* Hg3BeS4 (I-42m, No. 121): HSE06 hybrid DFT HSE06 BTE lattice thermal conductivity κ_L in the best-conducting direction at 300 K 1.25 W/mK
* VOCl (Pmmn, No. 59), temperature: 300: HSE06+D3 (remark: without scattering by spins) HSE06 BTE lattice thermal conductivity κ_L in the best-conducting direction at 300 K 26.75 W/mK, mean phonon thermal conductivity κ_ph at 300 K for isotopically pure material (Boltzmann transport, HSE06) 18.00 W/mK, lattice contribution to the a-axis thermal conductivity at 300 K (HSE06 + BTE) 26.75 W/mK, κ_lat along the b axis at 300 K from the phonon Boltzmann equation in HSE06 23.80 W/mK, HSE06 lattice thermal conductivity κ_lat in the c direction at 300 K from the phonon Boltzmann equation 2.46 W/mK
* PdV2O6 (C2/c, No. 15): HSE06 hybrid DFT HSE06 BTE lattice thermal conductivity κ_L in the best-conducting direction at 300 K 6.15 W/mK
* beta-Si3N4 (P63/m): HSE06 hybrid DFT HSE06 BTE lattice thermal conductivity κ_L in the best-conducting direction at 300 K 325.01 W/mK, κ_L enhancement of the isotopically pure crystal over natural abundance at 300 K in HSE06 5.3 %
* MgZnO2 (Pna21, No. 33), temperature: 300: HSE06 hybrid DFT HSE06 BTE lattice thermal conductivity κ_L in the best-conducting direction at 300 K 29.53 W/mK, mean phonon thermal conductivity κ_ph at 300 K for isotopically pure material (Boltzmann transport, HSE06) 29.08 W/mK, four-phonon scattering fraction for heat-carrying phonons at 300 K (BTE, HSE06) 4.6 %, phonon MFP at 50% of cumulative κ_L at 300 K from the HSE06 Boltzmann transport equation 171.6 nm, lattice contribution to the a-axis thermal conductivity at 300 K (HSE06 + BTE) 26.25 W/mK, κ_lat along the b axis at 300 K from the phonon Boltzmann equation in HSE06 26.83 W/mK
* MgHg2Te3 (Imm2, No. 44), temperature: 300: HSE06 hybrid DFT HSE06 BTE lattice thermal conductivity κ_L in the best-conducting direction at 300 K 1.38 W/mK, mean phonon thermal conductivity κ_ph at 300 K for isotopically pure material (Boltzmann transport, HSE06) 1.22 W/mK, four-phonon scattering fraction for heat-carrying phonons at 300 K (BTE, HSE06) 27.0 %, phonon MFP at 50% of cumulative κ_L at 300 K from the HSE06 Boltzmann transport equation 90.9 nm, lattice contribution to the a-axis thermal conductivity at 300 K (HSE06 + BTE) 1.38 W/mK, κ_lat along the b axis at 300 K from the phonon Boltzmann equation in HSE06 1.03 W/mK
* CsCeCuS3 (Cmcm, No. 63), temperature: 300: HSE06 hybrid DFT HSE06 BTE lattice thermal conductivity κ_L in the best-conducting direction at 300 K 2.59 W/mK, mean phonon thermal conductivity κ_ph at 300 K for isotopically pure material (Boltzmann transport, HSE06) 1.71 W/mK, four-phonon scattering fraction for heat-carrying phonons at 300 K (BTE, HSE06) 17.8 %, phonon MFP at 50% of cumulative κ_L at 300 K from the HSE06 Boltzmann transport equation 11.6 nm, lattice contribution to the a-axis thermal conductivity at 300 K (HSE06 + BTE) 2.59 W/mK, κ_lat along the b axis at 300 K from the phonon Boltzmann equation in HSE06 0.68 W/mK
* Zr3SnO8 (P2, No. 3), temperature: 300: HSE06 hybrid DFT HSE06 BTE lattice thermal conductivity κ_L in the best-conducting direction at 300 K 10.71 W/mK, mean phonon thermal conductivity κ_ph at 300 K for isotopically pure material (Boltzmann transport, HSE06) 9.26 W/mK, four-phonon scattering fraction for heat-carrying phonons at 300 K (BTE, HSE06) 3.0 %, phonon MFP at 50% of cumulative κ_L at 300 K from the HSE06 Boltzmann transport equation 37.4 nm, lattice contribution to the a-axis thermal conductivity at 300 K (HSE06 + BTE) 10.61 W/mK, κ_lat along the b axis at 300 K from the phonon Boltzmann equation in HSE06 6.86 W/mK